* gas-phase reaction GeH3(vinyl) → GeH4 + C2H2: transition-state theory on ωB97M-V//PBE0-D3(BJ) (remark: not checked against measurements) base-10 logarithm of the high-pressure limiting rate constant (in s⁻¹) at 200 °C -28.3, base-10 logarithm of the high-pressure limiting rate constant (in s⁻¹) at 300 °C -20.9, base-10 logarithm of the high-pressure limiting rate constant (in s⁻¹) at 400 °C -15.7
* gas-phase reaction Sb(NEtMe)3 → SbH(NEtMe)2 + MeN=CHMe: transition-state theory on CCSD(T)//PBE0-D3(BJ) (remark: not checked against measurements) base-10 logarithm of the high-pressure limiting rate constant (in s⁻¹) at 200 °C -13.8, base-10 logarithm of the high-pressure limiting rate constant (in s⁻¹) at 300 °C -9.0, base-10 logarithm of the high-pressure limiting rate constant (in s⁻¹) at 400 °C -5.7